Calculations on the reaction BuSH → SBu* + H* (by S-H scission, on the surface's metal atoms; BuSH = butanethiol) on Ru(0001) + (2×2)-O_hcp at θ = 1/4 (lateral cell area 1.01 nm², under 10 Pa of gas) with transition-state theory on rev-vdW-DF2//r²SCAN+rVV10 (remark: this method missed its lab check on sticking probabilities; with estimated vibrations) yield a log10 of the site-normalised net rate (s⁻¹) at 150 °C, parallel reactions not considered of 4.4, a log10 of the site-normalised net rate (s⁻¹) at 250 °C, parallel reactions not considered of 4.4, a log10 of the site-normalised net rate (s⁻¹) at 350 °C, parallel reactions not considered of 4.3 and a log10 of the site-normalised net rate (s⁻¹) at 450 °C, parallel reactions not considered of 4.3.
Calculations on the reaction Mo((CH3)3CN)* → Mo(CH3C(CH2)(CH3)N)* + H* on Mo/Si-terminated tetragonal MoSi2(110) with RPBE//rev-vdW-DF2 (remark: this method puts whole depositions too far uphill) yield an energy change of the surface reaction, each species adsorbed on its own of 0.69 eV.
Calculations on a free-standing (001) film of 6 cation layers cut from polar orthorhombic (Pca21) HfO2 (polar axis c, 1×2 cell, with 2 × (OH⁻ added on the positive face and H⁺ added on the negative face), doped with 1 Y for Hf and 1 interstitial H per 52 Å² cell, dopants in the outermost cation layer at the polarization's negative face) with r²SCAN on r²SCAN+rVV10 geometries (remark: not checked against measurements; sensitive to the arrangement of H) yield a change in vacuum-level discontinuity on dopant incorporation (surface with positive polarization charge minus surface with negative polarization charge) of 0.17 eV.
Calculations on the reaction Ti(C6H6)* → Ti(cyclo[CCHCHCHCHCH])* + H* on Si-terminated TiSi(210) (axes b < c < a) with harmonic transition-state theory on rev-vdW-DF2 (remark: this method missed its lab check on barriers; the barrier may be too low, as DFT didn't follow the whole path) yield a log10 of the forward rate constant in s⁻¹ at 200 °C of 2.8, a log10 of the forward rate constant in s⁻¹ at 300 °C of 4.5, a log10 of the forward rate constant in s⁻¹ at 400 °C of 5.7 and a 300 °C reverse rate constant per site at unit coverages, log10(k/s⁻¹) of 3.2.